When Bi2Se3 (R-3m) is measured, the Young's modulus is 70 GPa (film, on c-plane sapphire, approximate, Berkovich nanoindentation). rhombohedral Bi2Se3 (R-3m) was studied in PBE+D3(BJ), where its shear modulus (Hill average) equals 24.19 GPa, its Young's modulus (Hill average) equals 60.14 GPa, its elastic constant C11 equals 86.94 GPa, its elastic constant C12 equals 23.48 GPa and its elastic constant C13 equals 25.00 GPa. Within MACE-MPA-0 (machine-learned potential), CaRu2PAs (I4mm) (remark: without LO-TO splitting) is found to have a top optical phonon of 309 cm-1. A two-dimensional structure of cadmium oxide CdO was studied in HSE03, where its ionization energy equals 4.76 eV. Within GGA-PBEsol, chalcopyrite MgSiN2 (at p = 2.5 GPa) is found to have a volume of 10.6 Å³/atom. Within LDA, ScSbSe2Te (R3m) (-0.8% biaxial strain in the (0001) plane) (remark: doubtful) is found to have a density of states within about 0.2 eV of the Fermi level of 0.131 states/eV per atom. the yttrium gallium aluminum nitride YGa2AlN4 (I-4m2, no. 119) was studied in GGA-PBE, where its mean electron mass equals 0.24 m_e. Within vdW-DF2, half-Heusler NbCoSb ((001) in-plane biaxial strain of +2.4%) is found to have a mean Fermi velocity of 1.605 10⁵ m/s, an energy relative to the unstrained cell of 14.54 meV/atom and a mean in-plane stress, positive in tension of 4.448 GPa. Within SevenNet-0 (machine-learned potential), LaH2F (P6/mmm, no. 191) (ε_[11-20] = +0.8%, uniaxial) is found to have a lowest optical phonon at the zone centre (negative if imaginary) of 53.34 cm⁻¹. the scandium aluminum oxide Sc3AlO6 (R3, no. 146) was studied in MACE-MPA-0 (machine-learned potential), where its volume equals 11.1 Å³/atom. Na6PBi (P-6m2, no. 187) ((0001) in-plane biaxial strain of +1.5%) was studied in r²SCAN, where its volume equals 27.5 Å³/atom. the calcium lead tin oxide Ca2PbSnO6 (P4/mmm, no. 123) was studied in GGA-PBE, where its density of states within about 0.2 eV of the Fermi level equals 0.016 states/eV per atom. CoCu3Al8 intermetallic (C2, no. 5) (+1.5% (001) biaxial strain, out-of-plane dimension fixed) was studied in GGA-PBEsol, where its density of states within about 0.4 eV of the Fermi level equals 0.406 states/eV per atom, its energy relative to the unstrained cell equals 4.902 meV/atom and its mean in-plane stress, positive in tension equals 3.668 GPa. Ga6Al2TeSe7 (P3m1, no. 156) ((10-10) in-plane biaxial strain of -1%) was studied in PBE+D3(BJ), where its mean electron mass equals 0.36 m_e. Within GGA-PBE, the lead strontium zirconium oxide PbSrZr2O6 (P4/mmm, no. 123) (lattice fixed to that of PbSrTi2O6) (remark: doubtful) is found to have a mean electron mass of 0.90 m_e. Within GGA-PBE, the lead niobium tin oxide Pb2NbSnO6 (P4/mmm, no. 123) is found to have a volume of 14.3 Å³/atom. Within r²SCAN, the scandium indium aluminum nitride Sc6InAlN8 (Pmmm, no. 47) is found to have a calculated band gap of 0.93 eV.